{"compound": "B1 scandium monosulfide", "method": "r2SCAN+rVV10", "electronic DOS in a window of about ±0.4 eV centered on the Fermi energy [states/eV per atom]": 0.535}
{"compound": "BaLaNiRuO6", "space_group": "I-4", "system": "(100) surface plane, 5.5 Å film", "method": "HSE06", "mean nearest-neighbour (NN) spacing [Å]": 1.988, "film thickness (nucleus to nucleus) [Å]": 4.864, "shortest interatomic distance [Å]": 1.845}
{"compound": "Ca6Sn2O (calcium tin oxide)", "space_group": "Fm-3m", "system": "neutral Sn vacancy (V_Sn), 36-atom cell, from the pure elements", "method": "r2SCAN+D3(BJ)", "remark": "doubtful", "formation energy E_f [eV]": 4.27}
{"compound": "MoO3 (molybdic oxide)", "space_group": "P1", "system": "neutral O vacancy (V_O) (site 12 of 12), 32-atom cell", "method": "r²SCAN", "remark": "doubtful", "net μ_spin per cell [Bohr magnetons]": 0.375, "maximum atom-resolved spin moment [Bohr magnetons]": 0.109}
{"compound": "Ca5MgS6 (calcium magnesium sulfide)", "space_group": "C2/m", "method": "r²SCAN", "remark": "doubtful", "electron effective mass m* [m_e]": 0.43}
{"compound": "SrRu2BGe2", "space_group": "P4/mmm", "system": "K dopant on a Sr site (K_Sr), 1 in 4", "method": "PBEsol", "electronic DOS in a window of about ±0.4 eV centered on the Fermi energy [states/eV per atom]": 0.326}
{"compound": "Zr2PtSi2 (zirconium platinum silicide)", "space_group": "P4/mbm", "system": "Au dopant on a Pt site (Au_Pt), 1 in 6", "method": "r²SCAN", "substitutional energy [eV]": 1.61}
{"compound": "intermetallic ScNbPd14", "space_group": "P4/mmm", "system": "Pt dopant on a Pd site (Pt_Pd) (site 2 of 5), 1 in 28", "method": "SCAN+rVV10", "remark": "doubtful: it includes the strain energy of another functional's geometry", "substitutional energy [eV]": 0.02}